Task: estimate the r2SCAN result for cubic YHfRhIr (No. 216).
Answer: number of 4d electrons per yttrium atom in filled states 2.2, band center ε_4d − EF of occupied Y states -3.34 eV, number of 5d electrons per hafnium atom in filled states 2.7, band center ε_5d − EF of occupied Hf states -3.17 eV, number of 4d electrons per rhodium atom in filled states 8.4 and band center ε_4d − EF of occupied Rh states -2.89 eV

Q: What does r2SCAN give for rhombohedral Y₂MgRhO₆ (No. 146)?
A: The electron band mass is 5.80 m_0.

Q: What does r2SCAN+rVV10 give for orthorhombic In₃PTe₃ (No. 31)?
A: The electron effective mass along the a axis is 0.082 m_0, the electron effective mass along the c axis is 0.13 m_0 and the me* along b is 0.13 m_0.

Task: estimate the r2SCAN shifted to the HSE06 gap result for orthorhombic NiAlS₂ (No. 24).
Answer: calculated absorption onset relative to the band gap 0.40 eV, E_onset (direct absorption, α = 10/μm) 2.13 eV and ideal solar cell efficiency for a 0.5 μm thick absorber with direct absorption only 16.5 %

Q: What does r2SCAN give for tetragonal Rh₅Zn₂GaB₂ (No. 127)?
A: The NN Rh–B separation is 2.12 Å, the NN Rh–Ga separation is 2.54 Å and the NN Zn–B separation is 2.58 Å.

Q: What does r2SCAN give for tetragonal Ti₂PdCu₃Al₂ (No. 115)?
A: The interband contribution to ε2 at 3 eV is 11 and the interband contribution to ε2 at 5 eV is 14.

Task: estimate the r2SCAN result for hexagonal Ir₂Zn₃Sn₂ (No. 194).
Answer: bandwidth of hyperbolic dispersion 0.00 eV and avg. Im ε_inter for λ from 800 to 2500 nm 31

Task: estimate the r2SCAN result for monoclinic SrAgCdF₆ (No. 5).
Answer: net magnetic moment μ 0.11 μB per atom

In the lab, TaS3 (monoclinic, P21/m) shows a density of 6.2 g/cm³ (X-ray diffraction). In the lab, TaS3 (orthorhombic, C2221) shows a Young's modulus of 350 GPa (298 K, along chain axis, vibrating reed).
Task: estimate the r2SCAN+rVV10 result for monoclinic TaS₃ (No. 11).
Answer: rigidity modulus 37.2 GPa, Young modulus 93.0 GPa, Poisson's ratio ν 0.25, density ρ 6.37 g/cm3, bulk modulus of elasticity 54.1 GPa and universal anisotropy index A^U 3.7

Q: What does r2SCAN give for rhombohedral MgNi₆In₈ (No. 148)?
A: The product of resistivity and electron mean free path along the least favourable axis is 18.5 ×10⁻¹⁶ Ω m².

Q: What does r2SCAN give for monoclinic Sc₃Ni₄As₄ (No. 6)?
A: The average QTAIM charge of Sc is 1.58 e, the average QTAIM charge of Ni is -0.22 e and the average QTAIM charge of As is -0.97 e.

Q: What does r2SCAN give for orthorhombic SrRhAl₄ (No. 51)?
A: The B0 is 66 GPa.

Q: What does r2SCAN give for orthorhombic Y₂Zn₅Ge (No. 63)?
A: The interband contribution to ε2 at 0.5 eV is 50, the interband contribution to ε2 at 0.75 eV is 45, the interband contribution to ε2 at 1 eV is 31, the interband contribution to ε2 at 1.25 eV is 33, the interband contribution to ε2 at 1.5 eV is 25 and the interband contribution to ε2 at 2 eV is 21.

Q: What does r2SCAN+U+rVV10 give for monoclinic Cu₂AsF₆ (No. 15)?
A: The enthalpy of formation is -1.81 eV atom⁻¹.

Task: estimate the r2SCAN+rVV10 result for La5As4Se (Immm).
Answer: ħω_p (intraband, unscreened) 2.92 eV, smallest principal Drude plasma energy ħω_p 2.73 eV, energy of the lowest plasmon mode 0.94 eV, threshold photon energy ħω_ib for interband absorption 1.41 eV, spectral width of the transmission window above the plasmon 0.47 eV and solar absorptance αs (opaque) 67 %

Q: What does r2SCAN give for rhombohedral PdCr₆S₈ (No. 148)?
A: The rigidity modulus is 28.3 GPa, the Young modulus is 72.0 GPa, the Poisson's ratio ν is 0.27, the density ρ is 4.17 g/cm3, the bulk modulus of elasticity is 49.2 GPa and the universal anisotropy index A^U is 2.1.